DFT results

We ran DFT-r2SCAN on Ba3Bi2TeO9 (space group C2) and found that its formation enthalpy is -2.08 eV atom⁻¹.
We ran DFT-r2SCAN on Li2Mn2Fe7Ge9 (space group Cmmm) and found that its V/N is 13.6 Å³/atom.